- single Nb atom adsorbed on Ta(110): r²SCAN+rVV10 (remark: functionals disagree on its spin) distance to the nearest Ta atom (at the easiest hop's saddle) 2.54 Å, height above the clean surface's outermost atom (at the easiest hop's saddle) 1.97 Å, Bader charge (at the easiest hop's saddle) -0.01 e, magnitude of its Hirshfeld spin moment (at the easiest hop's saddle) 1.56 μB